With PET-MAD-S 1.6+D3(BJ) (machine-learned potential), we obtain for ordered BaZr₀.₅Ti₀.₅O₃ (#123) a cell volume per atom of 13.6 Å3/atom.

With DFT (PBEsol), we obtain for TiW₂NbCo₈ (#160) a cell volume per atom of 11.8 Å3/atom.